{"formula": "Y₃CoTe(1 1 0) surface", "sg": "P2₁/m", "case": "thickness t = 13.8 Å", "xc": "GGA-PBEsol", "surface energy per unit area [J/m2]": 1.23}
{"formula": "MnIr₃Al₂(101̄0) surface", "sg": "P3̄m1", "case": "thickness t = 3.7 Å", "xc": "r2SCAN+SOC", "work function Φ [eV]": 4.64}
{"formula": "W3Se2Te4", "sg": "P-6m2", "case": "Br substituting for Se, 1 in 8", "xc": "r2SCAN+rVV10", "ΔE_sub [eV]": 1.25}
{"formula": "Ta₂Nb₂C₃", "case": "(112̄0)-oriented film, slab thickness of about 8 Å, indexed in the ordered cell, Ta atoms nearest the surface replaced with W", "xc": "GGA-PBEsol", "avg. NN distance r_NN [angstrom]": 2.083, "thickness excluding van der Waals radii [angstrom]": 6.288, "shortest interatomic distance between a substituted site and the remainder of the film [angstrom]": 1.971}
{"formula": "LaYRu₄", "sg": "F4̄3m", "case": "V(Y) (q = 0), 24-atom simulation cell, with respect to the elemental phases", "xc": "HSE", "remark": "doubtful: it includes the strain energy of another functional's geometry", "defect formation enthalpy ΔH_f [eV]": 3.01}
{"formula": "Al₇As₃Sb₄", "sg": "R3m", "xc": "DD-r2SCANH", "computed largest gap near E_F [eV]": 1.350, "computed energy gap between occupied and unoccupied states [eV]": 1.350}
{"formula": "Hf₃RhCu₂Al₃", "sg": "P31m", "case": "Ga(Al), site fraction 1/9", "xc": "HSE", "ΔE_sub [eV]": 0.08}
{"formula": "KAu₃Sn₃(1 0 0) surface", "sg": "Pmmn", "case": "thickness t = 9.3 Å", "xc": "HSE", "remark": "doubtful: it includes the strain energy of another functional's geometry", "surface energy per unit area [J/m2]": 0.46}
{"formula": "Ni₅PdSi₃", "sg": "Amm2", "xc": "DFT-LDA", "density of states within about 0.4 eV of the Fermi energy [states/eV per atom]": 0.358}
{"formula": "ordered WS₁.₅Se₀.₅", "sg": "P2/m", "xc": "rev-vdW-DF2", "arithmetic mean of the Voigt and Reuss shear moduli [GPa]": 41.29, "Young's modulus (Voigt–Reuss–Hill average) [GPa]": 99.73, "isotropic Poisson ratio (VRH)": 0.208}
{"formula": "CrAu₁₂Ag₃", "sg": "P4/mmm", "case": "Cu(Ag) (site 2 of 2), site fraction 1/6", "xc": "GGA-PBEsol", "density of states within about 0.4 eV of the Fermi energy [states/eV per atom]": 0.360, "degree of spin polarisation around E_F [%]": 11.54, "total magnetic moment per cell [Bohr magnetons]": 8.348, "highest spin moment of any atom [Bohr magnetons]": 3.697}
{"formula": "HfPdSi", "sg": "P2₁/m", "case": "V(Hf) (q = 0) (next to 5 Hf, 5 Pd and 5 Si), 36-atom supercell", "xc": "HISS", "density of states within about 0.4 eV of the Fermi energy [states/eV per atom]": 0.228}
{"formula": "Al₇P₃AsSb₃", "sg": "R3m", "case": "Si(P) (site 2 of 3), site fraction 1/9", "xc": "TASK", "computed largest gap near E_F [eV]": 1.252, "computed energy gap between occupied and unoccupied states [eV]": 0.000}
{"formula": "LN-type ZnTiO₃", "case": "Ag(Zn), x_Ag = 7.14%", "xc": "GGA-PBEsol", "total magnetic moment per cell [Bohr magnetons]": 1, "highest spin moment of any atom [Bohr magnetons]": 0.392}
{"formula": "PdAl₃", "sg": "Pnma", "case": "V(Al) (q = 0) (site 1 of 2), supercell size: 32 atoms, chemical potential limit: Pd-rich", "xc": "optB88-vdW", "remark": "doubtful: it includes the strain energy of another functional's geometry", "defect formation enthalpy ΔH_f [eV]": 0.33}
{"formula": "MnCr₂WO₈(0 1 0) surface", "sg": "Cmmm", "case": "thickness t = 9.6 Å", "xc": "WC", "remark": "not the ground state", "density of states within about 0.2 eV of the Fermi energy [states/eV per atom]": 0.265, "degree of spin polarisation around E_F [%]": 80.51, "highest spin moment of any atom [Bohr magnetons]": 3.225}
{"formula": "BaVO₃", "sg": "R3̄m", "xc": "HSE", "computed VBM–CBM gap [eV]": 0.00}
{"formula": "CaYAuSn", "sg": "F-43m", "xc": "optB88-vdW", "remark": "doubtful: it includes the strain energy of another functional's geometry", "formation enthalpy [eV atom⁻¹]": -0.80}
{"formula": "Ca2Co3O8", "sg": "C2/m", "case": "F substituting for O (site 1 of 3), 1 in 16", "xc": "GGA-PBEsol", "density of states within about 0.4 eV of the Fermi energy [states/eV per atom]": 0.494, "degree of spin polarisation around E_F [%]": -53.61, "total magnetic moment per cell [Bohr magnetons]": 4.999, "highest spin moment of any atom [Bohr magnetons]": 0.682}
{"formula": "Cs2Ag2ZrS3Se", "sg": "P1", "case": "Bi substituting for S (site 1 of 3), 1 in 12", "xc": "HSE", "computed largest gap near E_F [eV]": 1.277, "computed energy gap between occupied and unoccupied states [eV]": 1.277, "total magnetic moment per cell [Bohr magnetons]": 1, "highest spin moment of any atom [Bohr magnetons]": 0.338}
{"formula": "fergusonite LaNbO₄", "sg": "C2/c", "case": "Lu(La), site fraction 1/4", "xc": "GGA-PBEsol", "⟨d_NN⟩ (dopant site, 8-fold coordination) [angstrom]": 2.349}
{"formula": "ordered MoSe₀.₅S₁.₅", "case": "2D sheet", "xc": "DFT-LDA", "remark": "doubtful", "electron affinity [eV]": 4.57}
{"formula": "Pt₂Sn₃", "sg": "R3̄c", "case": "Bi(Sn), site fraction 1/18", "xc": "HSE", "ΔE_sub [eV]": 0.39}
{"formula": "SrV₂O₆(0 0 1) surface", "sg": "C2/c", "case": "thickness t = 11.2 Å", "xc": "GGA-PBEsol", "computed direct gap E_g,dir [eV]": 2.717}